MgZnZr2Bi2 (space group Imma) | HSE06 | ΔEf: -0.40 eV per atom
MoVSe4 (space group P-6m2) | PBEsol (remark: doubtful: it includes the strain energy of another functional's geometry) | ΔEf: -0.69 eV per atom
BiLaCs2S4 (space group #10) | r2SCAN | ΔEf: -1.56 eV per atom
AlOs6Si (space group #123) | r2SCAN | ΔEf: 0.33 eV per atom
BeCN2 (space group #119) | r2SCAN+D3(BJ) (remark: doubtful: it includes the strain energy of another functional's geometry) | ΔEf: -0.56 eV per atom
Ca2SiSe4 (space group #40) | PET-OMat-S (machine-learned potential) | ΔEf: -1.31 eV per atom
Zn2GeTe4 (space group #121) | r2SCAN+D3(BJ)-ATM | ΔEf: -0.31 eV per atom
ScPt2Ga (space group P4/mmm) | PBEsol | ΔEf: -0.95 eV per atom
ScLi2RbSb2 (space group #164) | AM05 | ΔEf: -0.66 eV per atom
MgAg2PbSe4 (space group I-42m) | MACE-MPA-0 (machine-learned potential) | ΔEf: -0.40 eV per atom
ordered Rb0.5Na0.5Br (space group #166) | r2SCAN+SOC | ΔEf: -1.96 eV per atom
BaSrHf3O8 (space group Cm) | r2SCAN+D3(BJ) | ΔEf: -3.63 eV per atom
BaAgSn (space group P4/nmm) | r2SCAN+SOC | ΔEf: -0.51 eV per atom
Al3Ge (space group #221) | PBEsol+D3(BJ) | ΔEf: 0.05 eV per atom
ordered In0.75Al0.25Bi (space group #6) | HSE06 | ΔEf: -0.04 eV per atom
WZrNb (space group #74) | vdW-DF2 | ΔEf: 0.28 eV per atom